Simulation summary

transition-state theory on RPBE//r2SCAN+rVV10 predicts that the reaction C2H2(g) → C2H2* (addition to dangling bonds; one C atom bonds to each site) at the two atoms of one dimer (bare Si and bare Si) on otherwise H-covered 3C-SiC(001)-2×1 (1.52 nm² cell) (remark: r2SCAN+rVV10 missed its lab check on barriers; a barrierless path may exist; its electronic state is in doubt; the saddle may be that of another motion) has a log10 of the rate of crossing the barrier in s⁻¹ (from the gas at 1 Torr, per free site, 1600 °C) of 3.4.

CCSD(T)//ωB97X-D3(BJ) gives dissociative electron ionisation of isolated MoCl₂(NH₂) (products: MoCl₂, NH₂⁺, 2 e⁻) (remark: not checked against measurements) a thermochemical threshold energy at 0 K of 14.82 eV.